Zr8CuAl2 [P4/mmm, #123]; DFT-r2SCAN; hyperbolic spectral bandwidth Δ(ħω) 0.00 eV; interband ε_2 averaged over 800–2500 nm 51
MgRh5Zn6 [Immm, #71]; DFT-r2SCAN; hyperbolic spectral bandwidth Δ(ħω) 0.00 eV; interband ε_2 averaged over 800–2500 nm 27
Ca5Ni15B4 [P6_3/mmc, #194]; DFT-r2SCAN; hyperbolic spectral bandwidth Δ(ħω) 0.00 eV; interband ε_2 averaged over 800–2500 nm 45
HfZrP2 [P6_3mc, #186]; DFT-r2SCAN; hyperbolic spectral bandwidth Δ(ħω) 0.00 eV; interband ε_2 averaged over 800–2500 nm 34
BaPtGaAl2 [I4mm, #107]; DFT-r2SCAN; hyperbolic spectral bandwidth Δ(ħω) 0.00 eV; interband ε_2 averaged over 800–2500 nm 34
Cu2Zn7Ga2 [C2/m, #12]; DFT-r2SCAN; hyperbolic spectral bandwidth Δ(ħω) 0.00 eV; interband ε_2 averaged over 800–2500 nm 79
CuPdTe2 [C2/m, #12]; DFT-r2SCAN; hyperbolic spectral bandwidth Δ(ħω) 0.00 eV; interband ε_2 averaged over 800–2500 nm 36
Cu2PtGa [P4/mmm, #123]; DFT-r2SCAN; hyperbolic spectral bandwidth Δ(ħω) 0.00 eV; interband ε_2 averaged over 800–2500 nm 29